Calculations on an O atom (bonded to 1 In, 1 Ga and 1 Zn; 3.36 Å from the defect) at an O vacancy (charge 0; the missing O was bonded to 1 In and 2 Ga; nearest metals In at 1.1 Å, Ga at 1.5 Å, Ga at 3.2 Å, Ga at 3.3 Å and Ga at 3.4 Å) in In-Ga-Zn oxide (amorphous, 1:4:1 metal atomic ratio) with LAK on r²SCAN geometries (remark: such values missed their lab check; a learned potential made the glass; includes a lasting rearrangement of the glass) yield a ¹⁷O quadrupolar coupling constant C_Q of 3.63 MHz.

Calculations on H interstitial in amorphous In-Ga-Zn-O (In:Ga:Zn = 4:1:1) with HISS + transition-state theory with r²SCAN prefactors (remark: a learned potential made the glass; the activation energy is too high, to judge by measurements) yield a standard deviation over samples of the activation energy of the defect's diffusivity at charge +1, 100 to 400 °C of 0.29 eV.